In2PAs (P-4m2), +1% biaxial strain in the (001) plane
functional: HSE06
calculated energy band gap: 0.62 eV

Ga3Sc3YN7 (I4mm), using the YSc3In3N7 cell parameters
functional: PBE
remark: doubtful: a control may not isolate what it is meant to, or may not be quite as described
calculated energy band gap: 0.38 eV

6H-SiC, initialized in the P63mc phase
functional: r2SCAN
calculated energy band gap: 2.40 eV
experiment: band gap = 3.0 eV (6H, 300 K)

KNbO3 (Pm-3m), +2.4% uniaxial strain along [111]
functional: HSE03
calculated energy band gap: 2.43 eV

Sn3AuZr5 (P6_3/mcm)
functional: r2SCAN
calculated energy band gap: 0.00 eV

wurtzite CdS (P63mc), +1.5% biaxial strain in the (0001) plane, other dimensions held
functional: r2SCAN
calculated energy band gap: 1.46 eV
experiment: unstrained CdS (wurtzite, P63mc): band gap = 2.42 eV (at Γ)

Zn2CoMo (P4/mmm), +6.75% shear deformation between [001] and [110]
functional: PBE
calculated energy band gap: 0.00 eV

Al4SeS3 (P-3m1), P-3m1 ordering, 0% unlike pairs
functional: r2SCAN
calculated energy band gap: 1.58 eV

GaAlPAs (Pmm2)
functional: GLLB-SC
calculated energy band gap: 2.16 eV

Ga2SbBr (Cm)
functional: PBE+D3
calculated energy band gap: 0.63 eV

Cd5LiO3F5 (R3m), +1% (0001) biaxial strain
functional: HSE06@PBE
calculated energy band gap: 2.31 eV

TaLaBa2O6 (C2/m)
functional: GW (G0W0@PBE)
calculated energy band gap: 4.97 eV

cubic pyrochlore Nb2Cd2O7
functional: GLLB-SC
calculated energy band gap: 4.08 eV

SnPbSTe (R3m), under biaxial strain of -1.5% in the (0001) plane, other dimensions fixed
functional: PBE
calculated energy band gap: 0.00 eV

GaScY6N8 (P2/m), +2.4% (001) biaxial strain
functional: PBE
calculated energy band gap: 0.30 eV

NbLuO4 (P-4m2), under 4 GPa pressure
functional: PW91
calculated energy band gap: 1.38 eV